First-principles data

According to DFT-LDA, Al2InP3 [Cc, No. 9] has an effective mass of electrons of 0.33 m_e.
According to optB86b-vdW, a (110)-oriented Ti2Bi2O7 surface [C2/m, No. 12] (16.7 Å thick) has an electron affinity χ of 3.70 eV.
According to HSEsol, a (110)-oriented Hf3Mg5 surface [P4/mmm, No. 123] (4.4 Å thick) has an E_vac − EF of 3.50 eV.
At the HSE06 hybrid DFT level, a (11-20)-oriented Bi6AgPt surface [R-3, No. 148] (3.5 Å thick) (remark: doubtful) shows an E_vac − EF of 4.42 eV.
At the DFT (PBEsol) level, a (001) film of Zn3In (about 8 Å thick, with Cd for the outermost In) (remark: doubtful) shows a mean density of states in a window of roughly ±0.2 eV centred on EF of 0.395 states/eV per atom.
At the r2SCAN meta-GGA level, a neutral Ge vacancy defect (v_Ge) in Ir3Sc3Ge2Si [P31m, No. 157] (27 atoms per supercell, pure elements as reference) shows a ΔEf of 3.39 eV.
According to HSE06 hybrid DFT, In on the Zn site (In_Zn) (next to 2 Cu, 4 Ir and 6 Zn) in Zn5CuIr2 [I4/mmm, No. 139] (1 in every 20 substituted) has a mean density of states in a window of roughly ±0.4 eV centred on EF of 0.289 states/eV per atom.
According to HSE06 hybrid DFT, Cr on the Mn site (Cr_Mn) in Al5Mn2 [R-3m, No. 166] (1 in every 8 substituted) has a mean density of states in a window of roughly ±0.4 eV centred on EF of 0.289 states/eV per atom.
According to HSE06 hybrid DFT, Sb on the Al site (Sb_Al) in MoSi2-type AlAu2 (1 in every 9 substituted) has a substitution energy E_sub of 1.91 eV.
At the HSE12s level, Mo on the W site (Mo_W) (site 4 of 5) in W5V2C2N5 [P3m1, No. 156] (dopant: Mo, 6.67%) shows a mean density of states in a window of roughly ±0.4 eV centred on EF of 0.262 states/eV per atom.
At the MS2 level, a (001)-oriented NaCl surface (5.6 Å thick) shows an electron affinity χ of 1.33 eV. Experiment gives NaCl (rock salt, Fm-3m) an electron affinity of 0.5 eV (single crystal, from lowering of Na work function at Na colloids in NaCl, photoconductivity versus photoemission threshold).
At the SCAN level, Si3C2Sn [P3m1] shows a mean density of states in a window of roughly ±0.4 eV centred on EF of 0.111 states/eV per atom.